Simulation summary

## tetragonal AgRb₄I₅ (I4)
r2SCAN+rVV10 results
energy above the ground-state hull: 59 meV per atom
cohesion energy: 2.75 eV/atom
theoretical density: 4.08 g/cm3
formation energy with SOC: -1.361 eV/atom

## triclinic C₁₂H₁₄N₂O₃ (P1̄)
r2SCAN+rVV10 results
bulk modulus B0: 14 GPa

## BaCuVS3 (Cmcm)
DFT (r2SCAN) results
calculated E_gap: 0.00 eV

## orthorhombic NbFr₅O₄F₂ (Amm2)
r2SCAN+rVV10 results
average volume per atom: 27.3 Å³/atom

## orthorhombic Pd₂W (Immm)
DFT (r2SCAN) results
volume-normalized absorption cross section of a small nanosphere in water (400–700 nm): 9.3 μm²/μm³
volume-normalized absorption cross section of a small nanosphere in water (700–1350 nm): 3.4 μm²/μm³

## hexagonal Mn₃Ti₂Si (P6₃/mmc)
DFT (r2SCAN) results
Drude plasma energy ħΩ_p: 2.42 eV
rms Fermi velocity ⟨v_F²⟩^(1/2): 2.26 ×10⁵ m/s
ρ0 × λ: 20.1 ×10⁻¹⁶ Ω m²
minimum plasma frequency: 2.30 eV
maximum plasma frequency: 2.65 eV
ρλ product along the best axis: 17.6 ×10⁻¹⁶ Ω m²

## hexagonal NbIr₂Ba₃O₉ (P6₃/mmc)
DFT (r2SCAN) results
number of electrons in occupied 5p states per Ba atom: 5.9
centroid of the occupied Ba 5p PDOS (E_VBM = 0): -12.47 eV
number of electrons in occupied 5d states per Ir atom: 6.8
centroid of the occupied Ir 5d PDOS (E_VBM = 0): -3.57 eV
number of electrons in occupied 4d states per Nb atom: 2.6
centroid of the occupied Nb 4d PDOS (E_VBM = 0): -5.41 eV

## tetragonal WMnCu₆Se₈ (P4̄m2)
DFT (r2SCAN) results
net spin moment: 0.19 Bohr magnetons per atom